First-principles data

## amorphous Hf76Al24 oxide
r2SCAN+rVV10 results
remark: a learned potential made the glass; this method failed its lab check; its conductivities tend to be low
kAF (T = 300 K): 0.828 W/(m·K)
thermal diffusivity at 300 K: 0.328 mm²/s

## amorphous Si76C6H18 (ρ = 2.363 g/cm³)
r2SCAN+rVV10 results
remark: a learned potential made the glass; the alloy has partly unmixed; this method failed its lab check; its conductivities tend to be low
kAF (T = 300 K): 0.646 W/(m·K)
thermal diffusivity at 300 K: 0.352 mm²/s

## Se0.68As0.32 glass
r2SCAN+rVV10 results
remark: a learned potential made the glass; this method failed its lab check; its conductivities tend to be low
kAF (T = 300 K): 0.150 W/(m·K)
thermal diffusivity at 300 K: 0.113 mm²/s

## BCNH glass (atomic ratio B:C:N:H = 46:15:10:29, 1.851 g/cc)
r2SCAN+rVV10 results
remark: a learned potential made the glass; this method failed its lab check; its conductivities tend to be low
kAF (T = 300 K): 1.01 W/(m·K)
thermal diffusivity at 300 K: 0.481 mm²/s

## Se0.36Ge0.35Te0.29 glass
r2SCAN+rVV10 results
remark: a learned potential made the glass; this method failed its lab check; its conductivities tend to be low
kAF (T = 300 K): 0.143 W/(m·K)
thermal diffusivity at 300 K: 0.112 mm²/s

## amorphous Al62Y21Hf17 oxide
r2SCAN+rVV10 results
remark: a learned potential made the glass; this method failed its lab check; its conductivities tend to be low
kAF (T = 300 K): 0.992 W/(m·K)
thermal diffusivity at 300 K: 0.407 mm²/s

## BNH glass (atomic ratio B:N:H = 68:5:27, 1.439 g/cc)
r2SCAN+rVV10 results
remark: a learned potential made the glass; this method failed its lab check; its conductivities tend to be low
kAF (T = 300 K): 0.562 W/(m·K)
thermal diffusivity at 300 K: 0.310 mm²/s

## Ta0.75Ti0.15Ba0.1Ox glass
r2SCAN+rVV10 results
remark: a learned potential made the glass; this method failed its lab check; its conductivities tend to be low
kAF (T = 300 K): 0.670 W/(m·K)
thermal diffusivity at 300 K: 0.306 mm²/s

## S0.58Ge0.26Te0.16 glass
r2SCAN+rVV10 results
remark: a learned potential made the glass; this method failed its lab check; its conductivities tend to be low
kAF (T = 300 K): 0.170 W/(m·K)
thermal diffusivity at 300 K: 0.134 mm²/s

## La0.5Sr0.5Ox glass
r2SCAN+rVV10 results
remark: a learned potential made the glass; this method failed its lab check; its conductivities tend to be low
kAF (T = 300 K): 0.672 W/(m·K)
thermal diffusivity at 300 K: 0.349 mm²/s

## Sn0.74Si0.1Al0.09W0.07Ox glass
r2SCAN+rVV10 results
remark: a learned potential made the glass; this method failed its lab check; its conductivities tend to be low
kAF (T = 300 K): 0.680 W/(m·K)
thermal diffusivity at 300 K: 0.296 mm²/s

## Te0.62Ga0.26Ge0.12 glass
r2SCAN+rVV10 results
remark: a learned potential made the glass; this method failed its lab check; its conductivities tend to be low
kAF (T = 300 K): 0.143 W/(m·K)
thermal diffusivity at 300 K: 0.118 mm²/s

## Se0.55Ge0.31Sb0.14 glass
r2SCAN+rVV10 results
remark: a learned potential made the glass; this method failed its lab check; its conductivities tend to be low
kAF (T = 300 K): 0.180 W/(m·K)
thermal diffusivity at 300 K: 0.129 mm²/s

## amorphous As25Te49Se26
r2SCAN+rVV10 results
remark: a learned potential made the glass; this method failed its lab check; its conductivities tend to be low
kAF (T = 300 K): 0.133 W/(m·K)
thermal diffusivity at 300 K: 0.109 mm²/s

## indium gallium zinc oxide glass (Ga/(In+Ga+Zn) = 0.27, Zn/(In+Ga+Zn) = 0.27)
r2SCAN+rVV10 results
remark: a learned potential made the glass; this method failed its lab check; its conductivities tend to be low
kAF (T = 300 K): 0.795 W/(m·K)
thermal diffusivity at 300 K: 0.308 mm²/s

## Zr0.66Al0.34Ox glass
r2SCAN+rVV10 results
remark: a learned potential made the glass; this method failed its lab check; its conductivities tend to be low
kAF (T = 300 K): 1.10 W/(m·K)
thermal diffusivity at 300 K: 0.430 mm²/s

## Hf0.9La0.1Ox glass
r2SCAN+rVV10 results
remark: a learned potential made the glass; this method failed its lab check; its conductivities tend to be low
kAF (T = 300 K): 0.830 W/(m·K)
thermal diffusivity at 300 K: 0.334 mm²/s

## Si0.65Y0.27Al0.08Ox glass
r2SCAN+rVV10 results
remark: a learned potential made the glass; this method failed its lab check; its conductivities tend to be low
kAF (T = 300 K): 0.749 W/(m·K)
thermal diffusivity at 300 K: 0.382 mm²/s

## aluminum zirconium lanthanum oxynitride glass (Al0.48Zr0.31La0.21O1.352N0.202)
r2SCAN+rVV10 results
remark: a learned potential made the glass; this method failed its lab check; its conductivities tend to be low
kAF (T = 300 K): 0.910 W/(m·K)
thermal diffusivity at 300 K: 0.392 mm²/s

## amorphous Ge14Sb14As8Te64
r2SCAN+rVV10 results
remark: a learned potential made the glass; this method failed its lab check; its conductivities tend to be low
kAF (T = 300 K): 0.145 W/(m·K)
thermal diffusivity at 300 K: 0.123 mm²/s

## amorphous Si25C61H14 (ρ = 2.290 g/cm³)
r2SCAN+rVV10 results
remark: a learned potential made the glass; this method failed its lab check; its conductivities tend to be low
kAF (T = 300 K): 0.996 W/(m·K)
thermal diffusivity at 300 K: 0.539 mm²/s

## Te0.65Sb0.18Ge0.17 glass
r2SCAN+rVV10 results
remark: a learned potential made the glass; this method failed its lab check; its conductivities tend to be low
kAF (T = 300 K): 0.155 W/(m·K)
thermal diffusivity at 300 K: 0.132 mm²/s

## melt-quenched amorphous Al–Mg–Ca–O–N (29.7 at.% Al, 11.2 at.% Mg, 7.8 at.% Ca, 27.2 at.% O and 24.1 at.% N)
r2SCAN+rVV10 results
remark: a learned potential made the glass; this method failed its lab check; its conductivities tend to be low
kAF (T = 300 K): 1.30 W/(m·K)
thermal diffusivity at 300 K: 0.554 mm²/s

## amorphous Si18C57H25 (ρ = 2.700 g/cm³)
r2SCAN+rVV10 results
remark: a learned potential made the glass; the glass is under strong stress; this method failed its lab check; its conductivities tend to be low
kAF (T = 300 K): 1.15 W/(m·K)
thermal diffusivity at 300 K: 0.542 mm²/s